Task: estimate the r²SCAN+rVV10 result for a t-Hf0.5Zr0.5O2 (101) slab in vacuum (P42/nmc, 6 cation layers) (indexed on a 3.6 × 3.6 × 5.2 Å cell, Hf and Zr in alternate planes, 1×2 cell, bare, doped with 1 Si for Hf per 90 Å² cell, dopants in the second cation layer at the face with the lower vacuum level before doping) (remark: not checked against measurements).
Answer: mean change on doping in the bond vectors of cation layer 1 (counted from the face with the higher vacuum level before doping) 0.03 Å, mean change on doping in the bond vectors of cation layer 2 (counted from the face with the higher vacuum level before doping) 0.03 Å, mean change on doping in the bond vectors of cation layer 3 (counted from the face with the higher vacuum level before doping) 0.05 Å, mean change on doping in the bond vectors of cation layer 4 (counted from the face with the higher vacuum level before doping) 0.13 Å, mean change on doping in the bond vectors of cation layer 5 (counted from the face with the higher vacuum level before doping) 0.24 Å and mean change on doping in the bond vectors of cation layer 6 (counted from the face with the higher vacuum level before doping) 0.29 Å

Q: What does TASK give for the O interstitial near the SiO2/4H-SiC(11-20) interface (1.4 Å into the 4H-SiC from interface 1, bonded to 2 Si at charge +2, bonded to 3 Si at charge -2) (remark: one site in one model; one charge is only metastable; includes a wider rearrangement of the stack; its rebonding leaves an atom further out short of a bond; the defect moves or rebonds away from this site; the same calculation in HSE06 missed its lab check)?
A: The transition level above valence band of 4H-SiC (+2/+1) is -0.40 eV.

Task: estimate the LC-ωPBE-D3(BJ)/SMD//B3LYP-D4 result for F⁻ attack on an In(NH2)2(NH3)-NHIn(NH2)2(NH3) cluster representing InN with In–N bond rupture in aqueous medium (3 further explicit waters, etchant at 1 mol/L, a path on which the metal first binds the new group) (remark: this method missed its lab check; includes the metal's uptake of water; the metal may hold too few waters; forms with a further bridge, which can be much lower, were left out).
Answer: Gibbs energy of the reactant complex relative to the separated reactants (25 °C) -102.7 kJ/mol, Gibbs energy of the first transition state relative to the separated reactants (In-F forms, 25 °C) -62.7 kJ/mol, Gibbs energy of the intermediate relative to the separated reactants (with the bond whole and a new group other than water on the metal, 25 °C) -81.8 kJ/mol, Gibbs energy of the second transition state relative to the separated reactants (In-N breaks, 25 °C) -51.8 kJ/mol and Gibbs energy of the product complex relative to the separated reactants (25 °C) -71.0 kJ/mol

Task: estimate the rev-vdW-DF2 result for the band of the Si-O stretch of OH bonded to Si (mixed with the bend of OH bonded to Si; motion of the slab's own bonds; the higher in wavenumber of 2 such; one mode per cell) at the reacting site before the step Zr-O-H* + Hf(NMe2)4 → Zr-O-Hf(NMe2)3* + HNMe2 (earlier: ZrCl4 binds at O-H and loses Cl as HCl, then H2O replaces the grafted group's Cl with OH, releasing HCl (three times)) on (101)-oriented alpha-cristobalite SiO2 with 4.9 Q3 Si-OH surface sites per nm² (1.6 nm² cell).
Answer: mean length of the stretching bonds 1.628 Å